DFT results

With PBEsol on HSE06 geometries, we obtain for W on the Al site in aluminum nitride (AlN) (charge +1, spin 1, about C3v symmetry, nucleus: Al with 4 N at 1.86 to 1.92 Å, 2.96 Å from the atom with the most spin, mean of 3 alike) (remark: the isotropic part lacks core polarization) a ²⁷Al isotropic hyperfine coupling constant of 21.3 MHz and an axial part b of the aluminum-27 hyperfine interaction (A∥ = A_iso + 2b) of 0.84 MHz.
Calculations on a Ta interstitial in alpha-alumina in R-3c (charge +1, spin 1, about S6 symmetry, nucleus: Al with 6 O at 1.79 to 2.23 Å, 2.3 Å from the atom with the most spin, mean of 2 alike) with PBEsol on HSE06 geometries (remark: the isotropic part lacks core polarization) yield a ²⁷Al isotropic hyperfine coupling constant of -23.8 MHz and an axial part b of the aluminum-27 hyperfine interaction (A∥ = A_iso + 2b) of 0.34 MHz.